Simulation summary

compound; symmetry; case; method; remark; highest zone-center phonon frequency [cm⁻¹]
ordered Nb0.5Ta0.5; #123; constrained to the HfTa lattice; DFT-PBE; without LO-TO splitting; 129
GeSe; -; sheet, biaxial strain ε∥ = +0.5%; DFT (LDA); without LO-TO splitting; 240
GaAlPSb; Pmm2; -; DFT-PBE; without LO-TO splitting; 379
ordered Mg1.5Cd1.5Sb2; #111; -; PET-OMat-S (machine-learned potential); without LO-TO splitting; 230
Ni4AuCuSn2; #166; -; PET-OMat-S (machine-learned potential); without LO-TO splitting; 210
LaScAl2O6; #123; -; MACE-MPA-0 (machine-learned potential); without LO-TO splitting; 852
ordered In0.75Ga0.25P; #65; -; DFT-PBEsol; without LO-TO splitting; 278
alpha-CsPbI3; Pm-3m; at 4 GPa; PET-OMAD-S+D3(BJ) (machine-learned potential); without LO-TO splitting; 160
RbAgI2; #164; at 2 GPa; PET-MAD-S 1.6 (machine-learned potential); without LO-TO splitting; 118
SnGeSe2; R-3m; -; PET-MAD-S 1.6 (machine-learned potential); without LO-TO splitting; 163
Mg4SeTe3; P3m1; -1% biaxial strain in the (0001) plane; DFT-PBE; without LO-TO splitting; 298
PbHgS2; #160; -; PET-MAD-S 1.6 (machine-learned potential); without LO-TO splitting; 273